ωB97M-V//ωB97X-D3(BJ) gives gaseous TeO2Cl (name: chlorodioxotellurium) a ΔE for cation relaxation from the neutral equilibrium structure to a rearranged structure of -1.29 eV and a negative-ion energy change on relaxing from the neutral's geometry of -0.38 eV.
harmonic transition-state theory on optB88-vdW//rev-vdW-DF2 gives the conversion of adsorbed CH2CHCHCH and adsorbed oxygen into adsorbed CH2CHCCH and adsorbed OH on Ru(10-15) (remark: the same calculation in rev-vdW-DF2 missed its lab check on barriers) a log10 of the forward rate constant in s⁻¹ at 200 °C, per site at unit coverages of -2.1, a log10 of the forward rate constant in s⁻¹ at 300 °C, per site at unit coverages of 0.5, a log10 of the forward rate constant in s⁻¹ at 400 °C, per site at unit coverages of 2.4 and a log10 of the backward rate constant in site⁻¹ s⁻¹ at 300 °C and unit coverages of -0.6.
LDA gives perovskite SrTiO3 ((001) film clamped to the lattice of SrRuO3, space group P1, pseudocubic axes a ≤ b) (remark: not checked against measurements; functionals disagree on how polar it is; the cell is polar, so this may be a frozen ferroelectric's response; its symmetry isn't settled; omits the quantum motion that keeps real SrTiO3 non-polar) an ionic polarization calculated from formal charges of 6.0 μC cm⁻².
PBEsol + Boltzmann transport with a constant mean free path predicts that LuPdAl (P-62m) (r2SCAN structure) (remark: not checked against measurements) has a transverse orbital magnetoresistance ratio averaged over three axes for field times mean free path of 100 T nm of 2.4 %, a transverse orbital magnetoresistance ratio averaged over three axes for field times mean free path of 1000 T nm of 56 %, an orbital Δρ/ρ (B ∥ I, three-axis average, Bℓ = 100 T nm) of 1.3 % and an orbital Δρ/ρ (B ∥ I, three-axis average, Bℓ = 1000 T nm) of 25 %.
ωB97M-V//ωB97X-D3(BJ) predicts that gaseous Rh(OAc)3 (name: tris(acetato)rhodium) (remark: not checked against measurements) has an EA (vertical) of 0.32 eV, an adiabatic electron affinity (AEA) of 2.04 eV and an anion VDE of 3.94 eV.
LAK on r²SCAN geometries predicts that an O atom (bonded to 3 In and 1 Zn at 2.03 to 2.29 Å) in amorphous oxide with a metal composition of In:Ga:Zn = 2:1:1 (defect-free, melt-quenched sample 2) (remark: such values missed their lab check; a learned potential made the glass) has a ¹⁷O quadrupolar coupling constant C_Q of 1.85 MHz.
PBEsol + Boltzmann transport with a constant mean free path predicts that NaTl (Fd-3m) (r2SCAN structure) (remark: the same calculation in r2SCAN missed its lab check; the lattice has imaginary phonons at 295 K in one or more functionals) has an ordinary R_H (295 K, B → 0) of -6.74 ×10⁻¹⁰ m³/C.
r²SCAN-D4//ωB97X-D3(BJ) gives the gas-phase dissociation SeHPh → SeH + Ph (remark: not checked against measurements) an energy required to break the bond at T = 0 K of 3.02 eV.
ωB97M-V/SMD//B3LYP-D4 with 12 explicit outer waters gives the aqueous species Ru(NH3)3(OH)(H2O)2⁺ (singlet state, octahedral geometry) a total outer-water charge (IAO) of -0.01 e.
ωB97M-V//r²SCAN+rVV10 with a CCSD(T) cluster correction predicts that the etch step (*O)3SiF + HF(g) + H2O(g) → (*O)2SiF2 + *OH + H2O(g) (HF breaking the Si-O back bond, with H2O as the proton's relay) on amorphous SiO2 with an OH coverage of 4.1 nm⁻² (Si site, starting bonds (Å): F 1.58, O 1.60, O 1.61, O 1.63, cell 1.45 nm²) (remark: r2SCAN+rVV10 missed its lab check on barriers; one patch of a glass that a learned potential made; one site of one small amorphous model; the reference surface relaxed to a lower form; the surface is metastable, as it has a lower form) has an E_a from the adsorbed state of 1.03 eV, a transition-state energy vs. reactants at infinite separation of -0.13 eV and an energy barrier of the back reaction from the adsorbed products of 1.84 eV.
PBEsol ΔSCF on r²SCAN geometries gives a C substitutional on O neighboring a F substitutional on O in baddeleyite (ZrO2) (charge -1, on the O site with 4 Zr at 2.15 to 2.27 Å and the O site with 3 Zr at 2.05 to 2.16 Å, atom: F with 3 Zr at 2.11 to 2.35 Å, 3 O at 2.56 to 2.71 Å and 1 C at 2.61 Å, part of the defect) (remark: such values missed their lab check, which had only other elements) a F 1s XPS chemical shift vs. F on the O site (q = +1) of -0.77 eV.
r2SCAN predicts that a Zn atom (neighbours O at 1.91, 1.94, 1.95 and 2.12 Å; H at 1.82 Å; nearest metal In at 3.22 Å; 1.82 Å from the defect) at interstitial H (charge 0; as H on metal; nearest metals Zn at 1.8 Å, Ga at 2.7 Å, Zn at 2.8 Å, Ga at 3.1 Å and Ga at 3.2 Å) in amorphous InGaZnO4 quenched at 3 K/ps (remark: a learned potential made the glass; this form is never the stable one in HSE06) has a s-orbital spin population in the atom's PAW sphere of -0.013 electrons, a p-orbital spin population in the atom's PAW sphere of 0.008 electrons and a d component of the site-projected spin magnetisation (PAW sphere) of 0.072 electrons.
transition-state theory on rev-vdW-DF2//r²SCAN+rVV10 gives HfCl4 adsorbed on a full inhibitor layer of bis(dimethylamino)dimethylsilane (bound by SiMe2(NMe2)2 + H* → SiC4H12N* + C2H7N; 2.0 per nm²), less one molecule per cell, on β-Si3N4(0001) with 6.0 OH and 6.0 NH per nm² (1.50 nm² cell) (remark: not checked against measurements; the slab has a lower form; with estimated vibrations) an Arrhenius activation energy for molecular desorption (250 °C) of 1.42 eV, a log10(k_des/s⁻¹) for molecular desorption at 150 °C of 1.1, a log10(k_des/s⁻¹) for molecular desorption at 250 °C of 4.3 and a log10(k_des/s⁻¹) for molecular desorption at 350 °C of 6.5.
r²SCAN+rVV10//rev-vdW-DF2 predicts that the 1,3-cyclohexadiene/Rh(111) adsorption system (chd: 1,3-cyclohexadiene) (remark: the same calculation in rev-vdW-DF2 missed its lab check; the slab's lower magnetic state isn't used) has an adsorption energy ΔE_ads (exothermic negative) of -2.81 eV and an energy of formation from CH4(g) and H2(g) of 4.59 eV.
PBEsol gives Hf0.5Zr0.5O2 in the polar orthorhombic Pca2_1 structure with Gd replacing 12.5% and Ge replacing 6.25% of the cations, charge-balanced by vacancies on 3.12% of the O sites (zero pressure, one Hf13Zr13Gd4Ge2O62 SQS) (remark: not checked against measurements) a lattice constant a of 5.237 angstrom, a b-axis length of 5.097 angstrom and a lattice constant c of 5.112 angstrom.
RPBE on rescaled rev-vdW-DF2 geometries predicts that inward diffusion of H at the Si-terminated IrSi(011) surface (axes b < a < c, 1.3 H atoms/nm², from its most stable site on the surface to that up to 2.15 Å deep) (remark: not checked against measurements) has an overall energy barrier without zero-point correction of 1.37 eV.